{"formula": "Co1 In1 Ti2", "sg": "C2/m", "case": "(1 1 0) face, 9.0 Å film", "xc": "r²SCAN", "surface energy [J/m²]": 1.7}
{"formula": "Fe5Co6Al", "sg": "Immm", "case": "(001) surface, 6.0 Å film", "xc": "PBEsol", "surface energy [J/m²]": 2.8}
{"formula": "Mg2HfPt3", "sg": "P-3m1", "case": "(10-10) surface, 3.9 Å film", "xc": "PBEsol", "surface energy [J/m²]": 1.7}
{"formula": "Mo2 V1", "sg": "C2/m", "case": "(0 0 1) face, 4.4 Å film", "xc": "LDA", "remark": "doubtful: it includes the strain energy of another functional's geometry", "surface energy [J/m²]": 3.3}
{"formula": "Gd1 Rh1 Si1", "sg": "Pnma", "case": "(1 1 0) face, 7.3 Å film", "xc": "PBEsol", "surface energy [J/m²]": 1.9}
{"formula": "Co1 Mg4", "sg": "C2/c", "case": "(0 0 1) face, 11.7 Å film", "xc": "HISS", "remark": "doubtful: it includes the strain energy of another functional's geometry", "surface energy [J/m²]": 0.9}
{"formula": "Ba4 In1 Zn2", "sg": "R-3m", "case": "(11-20) face, 8.6 Å film", "xc": "r²SCAN", "surface energy [J/m²]": 0.4}
{"formula": "Pd4 Te1", "sg": "P-42_1c", "case": "(0 0 1) face, 11.5 Å film", "xc": "HSE06", "remark": "doubtful: it includes the strain energy of another functional's geometry", "surface energy [J/m²]": 1.2}
{"formula": "ScCoH3", "sg": "Cmcm", "case": "(100) surface, 3.4 Å film", "xc": "PBEsol+SOC", "surface energy [J/m²]": 1.6}
{"formula": "Ba1 La1 N1 O1", "sg": "R3m", "case": "(11-20) face, 5.7 Å film", "xc": "vdW-DF", "remark": "doubtful: it includes the strain energy of another functional's geometry", "surface energy [J/m²]": 1.3}
{"formula": "RbKPt2O4", "sg": "Amm2", "case": "(010) surface, 7.1 Å film", "xc": "MACE-MPA-0 (machine-learned potential)", "surface energy [J/m²]": 0.2}
{"formula": "Nb2 Ta1 W3", "sg": "P4/mmm", "case": "(1 0 1) face, 12.2 Å film", "xc": "HSE03", "remark": "doubtful: it includes the strain energy of another functional's geometry", "surface energy [J/m²]": 3.4}
{"formula": "Au1 Ca1 Zn3", "sg": "I4mm", "case": "(1 0 0) face, 8.1 Å film", "xc": "PBEsol", "surface energy [J/m²]": 1.0}
{"formula": "Ba2 Hf1 Se4", "sg": "I4/mmm", "case": "(1 0 0) face, 12.8 Å film", "xc": "LDA", "remark": "doubtful: it includes the strain energy of another functional's geometry", "surface energy [J/m²]": 0.5}
{"formula": "C1 N2 Sc6", "sg": "C2/m", "case": "(1 0 0) face, 20.6 Å film", "xc": "HSEsol", "remark": "doubtful: it includes the strain energy of another functional's geometry", "surface energy [J/m²]": 1.4}
{"formula": "Cu1 Ti1 Zr2", "sg": "P4/mmm", "case": "(1 1 0) face, 4.3 Å film", "xc": "r2SCAN+D3(BJ)-ATM", "surface energy [J/m²]": 1.8}